DFT results

At the DFT (LDA) level, layered hexagonal (held flat) AlN with Mg on 16.7% of the cation sites and Hf on 16.7% of the cation sites (clamped to the wurtzite phase's (0001) plane at -3% biaxial strain, one quasi-random Al32Mg8Hf8N48 cell) (remark: not checked against measurements) shows an a of 3.122 Å and a c-axis lattice parameter of 4.604 Å.
According to DFT-PBEsol, a (111)-oriented rock-salt MgO/BeO superlattice (stress-free P21/m phase, 4/2 cation-plane repeat, referred to the pseudocubic cell with a ≤ b ≤ c) (remark: not checked against measurements) has a lattice constant a of 3.995 Å, a b of 3.995 Å, a c-axis lattice constant of 4.445 Å, a cell volume per formula unit of 17.72 Å^3 and a maximum angular distortion of the unit cell from 90° of 2.3 degrees.
According to DFT (LDA), the RP-type layered perovskite Ba₄Ti₃O₁₀ ((001) film, in-plane biaxial strain of 0%, space group No. 42 (Fmm2), axes of the ideal parent RP cell, a ≤ b) (remark: not checked against measurements) has a lattice constant a of 3.950 Å, a b of 3.950 Å, a c-axis lattice constant of 28.807 Å, a cell volume per formula unit of 224.77 Å^3 and an avg. ∠M–X–M (X = anion linking MX₆ octahedra) of 176.4 degrees.
At the DFT-r2SCAN level, wurtzite ZnO alloyed with Na and Al at 25% and 25% of the cation sites, respectively (unstressed, disorder represented by a single Zn₂₄Na₁₂Al₁₂O₄₈ quasirandom cell) (remark: not checked against measurements) shows an a of 3.279 Å and a c-axis lattice parameter of 5.176 Å.